Within HSEsol, MoCoRh5Pb in Pmmm (on the lattice of MoCoRh5Ga) is found to have a density of states within about 0.2 eV of the Fermi level of 0.418 states/eV per atom.
Within LAK, molybdenum diphosphide in Cmc2_1, #36 (-1.5% uniaxial strain along [100], other dimensions held) is found to have a density of states within about 0.2 eV of the Fermi level of 0.145 states/eV per atom.
Within r2SCAN, Pt6Ag2B in Fm-3m, #225 (remark: doubtful) is found to have a density of states within about 0.2 eV of the Fermi level of 0.817 states/eV per atom.
Within LDA, IST in Immm, #71 (at 0.5 GPa) is found to have a density of states within about 0.2 eV of the Fermi level of 0.278 states/eV per atom.